First-principles data

CuSb₂U (No. 129), (101) surface plane, 3.9 Å thick
functional: r2SCAN
remark: doubtful: the cell isn't fully relaxed
surface energy: 0.81 J/m2

MnFe2Ni2 (R-3m), (0001) surface, 4.0 Å film
functional: HSE06
remark: doubtful: it includes the strain energy of another functional's geometry
surface energy: 1.72 J/m2

NiSiSr (No. 198), (001) surface plane, 9.4 Å thick
functional: LDA
remark: doubtful: it includes the strain energy of another functional's geometry
surface energy: 1.48 J/m2

Cu₂InPd₂Sn (No. 107), (100) surface plane, 3.8 Å thick
functional: PBEsol
surface energy: 1.24 J/m2

Al₂InP₂Sb (No. 156), (112̄0) surface plane, 8.1 Å thick
functional: r2SCAN+SOC
surface energy: 0.50 J/m2

Mn2Fe (C2/m), (100) surface, 13.0 Å film
functional: MEAM (force field)
surface energy: 1.66 J/m2

marcasite-type NiSe₂ (No. 58), (001) surface plane, 9.1 Å thick
functional: LDA
remark: doubtful: it includes the strain energy of another functional's geometry
surface energy: 0.74 J/m2

AuPd₄Sc (No. 65), (100) surface plane, 6.0 Å thick
functional: PBEsol
surface energy: 1.83 J/m2

GeNi₂Y (No. 194), (101̄0) surface plane, 10.5 Å thick
functional: LDA
remark: doubtful: it includes the strain energy of another functional's geometry
surface energy: 2.18 J/m2

RuV₄W (No. 123), (110) surface plane, 8.4 Å thick
functional: PET-OMat-S (machine-learned potential)
surface energy: 2.76 J/m2

FeGeMn₂ (No. 216), (110) surface plane, 8.0 Å thick
functional: HSE06
remark: doubtful: it includes the strain energy of another functional's geometry
surface energy: 0.81 J/m2

Ti4AuIn3 (P4/mmm), (110) surface, 8.3 Å film
functional: PBEsol
surface energy: 1.49 J/m2

Ru4FeIr4 (I4/mmm), (101) surface, 6.8 Å film
functional: r2SCAN
remark: doubtful
surface energy: 3.13 J/m2

Se₅SrY₄ (No. 12), (110) surface plane, 7.7 Å thick
functional: PBEsol
surface energy: 1.04 J/m2

Zn3SeTe2 (Cc), (010) surface, 18.8 Å film
functional: HISS+SOC
remark: doubtful: it includes the strain energy of another functional's geometry
surface energy: 0.35 J/m2

Mg2HfO4 (C2/m), (010) surface, 8.2 Å film
functional: r2SCAN
surface energy: 1.65 J/m2

O₄RuZn (No. 13), (001) surface plane, 7.5 Å thick
functional: LDA
remark: doubtful: it includes the strain energy of another functional's geometry
surface energy: 1.46 J/m2

Ag₂AuPt (No. 187), (112̄0) surface plane, 7.0 Å thick
functional: MACE-MPA-0 (machine-learned potential)
surface energy: 1.09 J/m2

AlAsGaN (No. 17), (110) surface plane, 10.7 Å thick
functional: PET-OMAD-S (machine-learned potential)
surface energy: 0.41 J/m2

Ga2SnTe (I-42d), (110) surface, 13.1 Å film
functional: WC
remark: doubtful: it includes the strain energy of another functional's geometry
surface energy: 0.49 J/m2

Ca₃N₂ (No. 164), (101̄1) surface plane, 14.8 Å thick
functional: PBEsol
surface energy: 0.75 J/m2

CaIn₂LaPt₄ (No. 187), (112̄0) surface plane, 11.5 Å thick
functional: r2SCAN+SOC
remark: doubtful: it includes the strain energy of another functional's geometry
surface energy: 1.08 J/m2

Mg3RhPt2 (P-3m1), (10-10) surface, 3.8 Å film
functional: LDA
remark: doubtful: it includes the strain energy of another functional's geometry
surface energy: 1.87 J/m2

KBiSe2 (R3m), (11-20) surface, 8.4 Å film
functional: HSE06
surface energy: 0.26 J/m2